DFT results

Q: What does DFT-LDA give for TaVCrCo (I4/mmm) (remark: doubtful: it includes the strain energy of another functional's geometry)?
A: The mixing energy relative to Ta₂CrCo and V₂CrCo in the P4/mmm structure is 68.20 meV atom⁻¹.